At the HSE06 level, O-site C in monoclinic ZrO2 (space group P2_1/c, no. 14) (charge +1, spin 1/2, on the O site with 3 Zr at a mean 2.09 Å, about C1 symmetry, nucleus: Zr with 6 O at 2.08 to 2.26 Å and 1 C at 2.29 Å, 2.29 Å from the atom with the most spin) (remark: this charge is never the stable one; the isotropic part is numerically unsure by about 3 MHz; the isotropic part lacks core polarization) shows a ⁹¹Zr Fermi contact term A_iso of -7.95 MHz.